DFT results

- a-SiO2 slab with 4.1 surface OH per nm², reaction OH* + CF3C2H4SH → C3H4F3S* + H2O, 1.45 nm² supercell: HSE06-D3(BJ)//r2SCAN+rVV10 (remark: not checked against measurements; one patch of a glass that a learned potential made; the slab has a lower form) reaction energy from the separated reactants to the adsorbed products 0.21 eV, ΔE_rxn (separated reactants → separated products) 0.29 eV, desorption energy of the gaseous by-product 0.08 eV
- bond cleavage in Ta(NH3)* yielding Ta(NH2)* + H* on ε-TaN(10-11) terminated by N atoms: harmonic transition-state theory on rev-vdW-DF2 (remark: this method missed its lab check on barriers; the barrier may be too low, as DFT didn't follow the whole path) 200 °C forward rate constant, log10(k/s⁻¹) 10.3, 300 °C forward rate constant, log10(k/s⁻¹) 10.7, 400 °C forward rate constant, log10(k/s⁻¹) 11.0, log10 of the reverse rate constant in s⁻¹ at 300 °C, per site at unit coverages -1.4
- 1,3-dimethylimidazol-2-ylidene adsorbed on bare β-Mo2N(001), coverage 0.69 per nm², intact: rev-vdW-DF2 (remark: the same calculation in r2SCAN+rVV10 missed its lab check; the surface is metastable, as it has a lower form) adsorbate binding energy Eb (more negative = stronger binding) -2.60 eV
- monoclinic HfO2 (space group P21/c), Si on Hf's site next to Si on Hf's site, charge 0, C1 symmetry, local vibrational mode: the 2nd highest of 2, mainly a stretch of O-Si: PBEsol at r2SCAN's lattice (remark: its lab check passed, but had no case like this; may lie within the host's longitudinal optical band) wave number within the harmonic approximation 834 cm⁻¹
- CH3NCH(a) → CH2NCH(a) + H(a) on the (110) face of CsCl-prototype RuSi terminated by both Ru and Si: harmonic transition-state theory on rev-vdW-DF2 (remark: this method missed its lab check on barriers) 200 °C forward rate constant, log10(k/s⁻¹) -0.2, 300 °C forward rate constant, log10(k/s⁻¹) 1.9, 400 °C forward rate constant, log10(k/s⁻¹) 3.4, log10 of the reverse rate constant in s⁻¹ at 300 °C, per site at unit coverages 7.3
- clean Si-Co-Si trilayer-terminated CoSi2(111), surface Si atom (bonded to 3 Co and 3 Si, and to F of the adsorbate; 0.1 Å below the adsorbate-free surface's top heavy atom; one of 2 alike) beside reacted SF4 (split into FS (on Co and Si) and 3 × F (on Si)), areal coverage of 0.91 per square nanometer: r2SCAN on r2SCAN+rVV10 geometries (remark: other products may be lower) Q_Bader of Si (ground state) 1.16 e, QTAIM charge of Si in the presence of the core hole, including the hole's charge 0.38 e, difference between the highest and lowest initial-state Si 2p3/2 shifts of like atoms 0.06 eV
- a-InGaZnO (In:Ga:Zn = 1:4:1), In atom (neighbours O at 2.04, 2.08, 2.09, 2.13 and 2.16 Å; nearest metal Ga at 2.89 Å; 4.88 Å from the defect) at an O vacancy (charge +1; the missing O was bonded to 1 In, 1 Ga and 1 Zn; nearest metals Ga at 1.7 Å, In at 2.0 Å, Zn at 2.5 Å, Ga at 3.2 Å and Ga at 3.5 Å): r2SCAN meta-GGA (remark: not checked against measurements; a learned potential made the glass; this method's Ga and In couplings were 30 to 70% too small in two measured radicals; the isotropic part lacks core polarization; this form is never the stable one in HSE06) ¹¹⁵In isotropic hyperfine coupling constant 50.8 MHz, ¹¹⁵In hyperfine coupling tensor principal component (smallest in magnitude) 48.6 MHz, principal ¹¹⁵In hyperfine coupling constant of intermediate magnitude 49.2 MHz, ¹¹⁵In hyperfine coupling tensor principal component (largest in magnitude) 54.7 MHz
- [ZnI(H2O)5]+ in water, geometry: octahedral, multiplicity: 1: B3LYP-D4/C-PCM with no outer waters bond length d(Zn-I) 2.703 Å, length of the shortest Zn–OH₂ bond 2.157 Å, largest Zn–Ow bond distance 2.172 Å
- 4H-SiC, point defect Mn_Si, Wyckoff 2a site, 4-fold coordinated by C, mean neighbour distance 1.88 Å: r2SCAN with HSE06 band edges (remark: such peaks were too low in GaN; this method missed its lab check on levels) PL peak position for radiative electron capture by the +1 charge state 1.28 eV
- the aqueous cleavage of the Si-O bond of SiF2-O in the ring SiF2O(SiH2O)4 (a cluster model of SiO2) by HF with H3O⁺, 3 further explicit waters, etchant at 1 mol/L, its parts already together, associative path: ωB97M-V/C-PCM//B3LYP-D4 (remark: this method missed its lab check) Gibbs energy change ΔG for forming the prereaction complex from the separated reactants at 25 °C 38.7 kJ mol⁻¹, Gibbs energy of activation for TS1 measured from the separated reactants (Si-F formation and H transfer, 25 °C) 66.6 kJ mol⁻¹, relative free energy ΔG of the adduct IM1 at 25 °C (separated reactants taken as zero) 59.8 kJ mol⁻¹, Gibbs free energy of the second intermediate (adduct) relative to the separated reactants at 25 °C 58.5 kJ mol⁻¹, Gibbs energy ΔG of the post-reactive complex relative to the reactants at infinite separation (25 °C) 33.1 kJ mol⁻¹
- Pt on Ag(100) in pseudomorphic registry: r2SCAN+rVV10 (remark: this method missed its lab check on wetting) ΔE per atom for adding monolayer 1 from unstrained bulk metal (< 0 for wetting) 0.64 eV, per-atom energy of added monolayer 2 with the unstrained bulk metal as zero 0.11 eV, per-atom energy of added monolayer 3 with the unstrained bulk metal as zero -0.02 eV, Δγ = (EML/sub − E_sub − N E_bulk)/A 1.22 J m⁻², cohesive energy per atom of the first monolayer on the substrate, including film–substrate bonding, vs. free atoms (positive = bound) 5.47 eV, energy per atom to bury the first monolayer beneath the top substrate layer -0.59 eV
- gas-phase reaction BEt3 → BHEt2 + C2H4: ωB97M-V (remark: this method missed its lab check) enthalpy of activation at 298 K (one step) 141.2 kJ mol⁻¹, Gibbs free energy of activation at 298 K and 1 bar (one step) 148 kJ mol⁻¹, Gibbs free energy of activation at 500 K and 1 bar (one step) 150 kJ mol⁻¹, Gibbs free energy of activation at 700 K and 1 bar (one step) 153 kJ mol⁻¹, single-step entropy of activation, ΔS‡, at 298 K and 1 bar -22 J/(mol K)
- hydroxylated monoclinic ZrO2(001) with 7.5×10¹⁴ cm⁻² bridging OH groups, reaction O-H* + Zr(NEtMe)4 → O-Zr(NEtMe)3* + HNEtMe (first ligand exchange), 1.07 nm² surface cell: RPBE//r2SCAN+rVV10 (remark: not checked against measurements) E_ads before reaction (negative = bound) 1.64 eV, ΔE_rxn from the separated reactants to the separated products 0.66 eV, reaction energy from separated reactants to separated products, best site found -0.08 eV, energy change from separated reactants to products still adsorbed on the surface 1.39 eV, desorption energy of the gaseous product -0.73 eV
- H transfer from adsorbed CH2CH to the Si/Ti-terminated C54-TiSi2(131) surface (unit cell with a < b < c) to give CH2C* and H*: RPBE//rev-vdW-DF2 activation energy from the adsorbed reactant 0.79 eV
- a-InGaZnO (In:Ga:Zn = 4:2:3), Ga atom (bonded to 5 O; 3.66 Å from the defect) at an O vacancy (charge +2; the missing O was bonded to 3 In; nearest metals In at 2.3 Å, In at 2.4 Å, In at 2.7 Å, Ga at 3.0 Å and Zn at 3.1 Å): HSE06 on r2SCAN geometries (remark: such values missed their lab check; a learned potential made the glass; includes a lasting rearrangement of the glass) nuclear quadrupole coupling constant C_Q of ⁷¹Ga 7.4 MHz
- amorphous InGaZnO4 surface with OH at an areal density of 6.9 nm⁻², Mo atom (bonded to 6 F, and to O of the surface) of intact adsorbed MoF6, areal coverage of 0.86 per square nanometer: r2SCAN on r2SCAN+rVV10 geometries (remark: one small patch, and a learned potential made the glass; the surface is metastable, as it has a lower form; at best metastable, as a reacted form is lower; a bond of the surface opens; less sure, as electrons probably drifted into a level that the hole pulls down) QTAIM charge of Mo in the presence of the core hole, including the hole's charge 2.75 e, extra electrons in the adsorbate's Bader volumes with the core hole relative to the ground state (overestimate of charge transfer) 0.73